First-principles data

GaN (P63mc), Be_i at a pure-edge threading dislocation with b = 1/3⟨11-20⟩, Burgers vector 1/3⟨11-20⟩, line along [0001], glide plane (1-100), core structure: 8 ring, one defect per 10.4 Å of line by HSE06 on r²SCAN geometries (remark: the same calculation in r2SCAN missed its lab check in Si; the clean core has a lower form, which was corrected for; the core shifts or is rebuilt, so it depends on the defects' spacing) => binding energy to the dislocation (positive if they attract, Fermi level 0.65 eV above the valence band) 3.36 eV, binding energy to the dislocation (positive if they attract, Fermi level 2.84 eV above the valence band) 7.91 eV